Computed values

| formula | space group | functional | bulk modulus B [GPa] |
|---|---|---|---|
| rock-salt SnP | Fm-3m | PBEsol | 83 |